Computed values

silicon on the indium site with added hydrogen near the interface of a-HfO₂ on a-In₂O₃, at a depth of 3.1 Å in amorphous In₂O₃ from interface 1 / DFT (r2SCAN) (remark: one site in one model; the glass itself may hold the carrier; includes a wider rearrangement of the stack; the same calculation in HSE06 missed its lab check) / E_t − E_v (+4/+2), a-In₂O₃: 0.60 eV